Within rev-vdW-DF2, atomic O adsorbed on bare TiN(111), ending in Ti (surface coverage 1.08 /nm²) is found to have a shortest bond from adsorbate O to surface Ti of 1.97 angstrom. O2/C54-TiSi2(001), clean surface (intact molecule, surface coverage 0.64 nm^-2) was studied in r2SCAN+rVV10 (remark: the thin slab distorts; the surface is metastable, as it has a lower form; at best metastable, as a reacted form is lower in r2SCAN+rVV10), where its shortest bond from adsorbate O to surface Ti equals 1.89 angstrom, its shortest bond from adsorbate O to surface Si equals 1.73 angstrom and its maximum adsorption-induced O–O bond length change equals 0.241 angstrom.